Q: What does DFT-HSE06 give for trigonal BaCaOsO₆ in P3, No. 143 (remark: doubtful: it includes the strain energy of another functional's geometry)?
A: The mixing energy relative to Ca₂OsO₆ and Ba₂OsO₆ in the P3̄ structure is 35.12 meV per atom.